DFT results

Ge2 Mo1 (P6₂22, No. 180) was studied in TM, where its computed energy band gap equals 0.00 eV. Experiment gives Ge2 Mo1 (phase not stated) a band gap of 0 eV (metallic, no gap).
The (100) surface of AcZnPO (P4/nmm) (14.3 Å film) was studied in HISS, where its computed energy band gap equals 1.93 eV.
Within hybrid DFT (HSE06), the (010) face of Fe1 Nb8 (Fmmm, No. 69) (14.5 Å film) is found to have a computed energy band gap of 0.00 eV.
The (110) face of Fe1 Pt4 Zn1 (P4/mmm, No. 123) (7.7 Å film) was studied in hybrid DFT (HSE06), where its computed energy band gap equals 0.00 eV.
The (010) surface of SnBiSe3 (P21/m) (6.0 Å film) was studied in r2SCAN+D3(BJ)+SOC, where its computed energy band gap equals 0.00 eV.
Within hybrid DFT (HSE06), a (0001) surface slab of Al1 Co2 Ge2 (about 9 Å thick (on the ordered crystal's own axes), with Si for the outermost Ge) is found to have a computed energy band gap of 0.00 eV.
Ba1 Cd2 Rb2 S4 (C2/m, No. 12) was studied in hybrid DFT (HSE06), where its computed energy band gap equals 2.71 eV.
ordered Sn₀.₅Ge₀.₂₅Si₀.₂₅ (P2₁/m, No. 11) was studied in DFT (r2SCAN), where its computed energy band gap equals 0.21 eV.
A (110) surface slab of Hf2 Pd1 Pt3 (about 7 Å thick, with Ni for the outermost Pd) was studied in DFT-PBEsol, where its computed energy band gap equals 0.00 eV.
Within hybrid DFT (HSE06), Li3 Nb1 O4 (Pmn2₁, No. 31) is found to have a computed energy band gap of 7.12 eV.
The (112̄0) face of Al1 C1 Cr1 Ti1 (P6̄m2, No. 187) (5.8 Å film) was studied in hybrid DFT (HSE06), where its computed energy band gap equals 0.00 eV.
The (112̄0) face of Pb1 S3 Sn2 (P3̄m1, No. 164) (4.1 Å film) was studied in DFT (LDA), where its computed energy band gap equals 1.26 eV.
Within DFT (r2SCAN), In1 Sc1 Se2 (R3̄m, No. 166) is found to have a computed energy band gap of 0.37 eV.
Within DFT (r2SCAN), the (0001) face of trigonal BiF₃ (7.2 Å film) is found to have a computed energy band gap of 5.27 eV.
Cr4AgZnTe4Se4 (Imm2) was studied in HISS, where its computed energy band gap equals 0.00 eV.
Br4 Cl2 Ru1 Tl2 (C2/m, No. 12) was studied in TM, where its computed energy band gap equals 0.00 eV.